[r2SCAN] tetragonal intermetallic NiSn2 in #140: formation energy = -0.03 eV/atom
[r²SCAN+rVV10] orthorhombic SrNH in #62: formation energy = -0.87 eV/atom